- cubic LiScPb (space group F-43m): r2SCAN meta-GGA volume per atom 25.6 Å³/atom
- hexagonal Ti2Ni3Si (space group P63/mmc): r2SCAN meta-GGA bulk modulus B0 197 GPa
- orthorhombic Nb(BF4)F4 (space group Imm2): r2SCAN meta-GGA volume per atom 13.9 Å³/atom
- triclinic Tl3CdSbO5 (space group P-1): r²SCAN+rVV10 density ρ 8.72 g/cm3, E_coh 3.72 eV per atom